Computed values

We ran r2SCAN+rVV10 on 1L-MoTe₂ contacted by cadmium(101̄0) and found that its ΔE_vac on adding the sheet is 0.025 eV.
When the tungsten(110)–yttrium orthoaluminate (100) (orthorhombic perovskite structure) interface is calculated with r2SCAN+rVV10 (remark: this method failed a lab check: a work of adhesion's change between two substrates), the work of separation (WoS) is 1.79 J m-2, the adhesion energy Wad (capped at twice the metal's surface energy) is 1.79 J m-2 and the contact angle is 123 deg.
We ran r2SCAN+rVV10 on a bilayer with bismuth selenide on top of germanium diiodide and found that its binding energy Eb is 11.64 meV Å⁻², its interfacial distance is 3.552 Å and its potential step due to the interface dipole is 0.092 eV.
We ran a dielectric-dependent hybrid + spin-orbit coupling on the junction between Pb₀.₅Ba₀.₅TiO₃ and Y₀.₅Bi₀.₅Al₀.₂₅Sc₀.₇₅O₃ on a (001) LSAT substrate (remark: this method failed a lab check: barrier for electrons) and found that its conduction band offset Ec(Y₀.₅Bi₀.₅Al₀.₂₅Sc₀.₇₅O₃) − Ec(Ba₀.₅Pb₀.₅TiO₃) is 1.686 eV.